compound; symmetry; system; functional; remark; activation energy for net-transport (non-tracer) diffusion of Si in the basal plane at 300 °C [eV]; common logarithm of the basal-plane net-transport diffusivity (not the tracer value) of silicon in cm²/s at 100 °C; common logarithm of the basal-plane net-transport diffusivity (not the tracer value) of silicon in cm²/s at 300 °C; common logarithm of the basal-plane net-transport diffusivity (not the tracer value) of silicon in cm²/s at 400 °C
tetragonal WSi2; I4/mmm, no. 139; 0.2 at.% excess Si; PBEsol + transition-state theory with r2SCAN vibrations; "the same calculation in r2SCAN missed its lab check on diffusion in compounds; may not be converged with the cell's size; a lower path may exist"; 3.66; -49.2; -31.9; -27.2